Calculated properties

r²SCAN+rVV10 gives Sr3In2As4 (Pnnm) a calculated band gap of 0.5 eV.

r²SCAN+rVV10 predicts that CdSi4P4Cl2 (P-3m1) has a volume of 22 Å³/atom.

r²SCAN gives K2PtAs2 (Pnma) a density of 4.41 g/cm³, an energy above competing phases of 13 meV/atom and a cohesive energy of 3.24 eV/atom.

r²SCAN+rVV10 predicts that LuYO2I2 (P4mm) has a net magnetic moment of 0.0 μB/atom.

HSE gives VIBr (Pca21) a calculated least direct gap of 3.32 eV.

r²SCAN gives U2CuGa3 (Pmm2) a density of 11.22 g/cm³, an energy above competing phases of 72 meV/atom, a cohesive energy of 4.13 eV/atom and a states at Fermi level of 0.77 per eV per atom.

GGA-PBE gives RbGd2F7 (R-3m) a calculated least direct gap of 4.29 eV.

GGA-PBE gives K2PtBr4 (P4/mmm) a density of 3.91 g/cm³, an energy above competing phases of 5 meV/atom and a cohesive energy of 2.97 eV/atom.

r²SCAN+rVV10 gives Tl2Be3S4 (C222) a volume of 19 Å³/atom.

r²SCAN+U predicts that PdCrCl6 (C2) has a volume of 24 Å³/atom.

r²SCAN+U gives NaCo2OsO6 (Fdd2) a formation energy of -1.2 eV/atom.

r²SCAN0 predicts that K2BeF4 (Pnma) has a formation energy of -3.4 eV/atom.